Simulation summary

DFT (PBE) gives Ta2O5 (space group Pmmn) (+0.75% biaxial strain in the (010) plane) a longest distance from Ta to its first shell of neighbours of 2.209 Å and a strain normal to the (010) plane of -0.632 %.